Formula & System & Theory & Remark & Fermi level position above the ZnO VBM where the stable charge state changes between +2 and 0 [eV] \\
\hline
Sn on Zn's site near the interface of amorphous Al2O3 on ZnO(11-20) & depth in ZnO = 2.3 Å, relative to interface 1 & HISS & one site in one model; the same calculation in HSE06 missed its lab check & 3.19 \\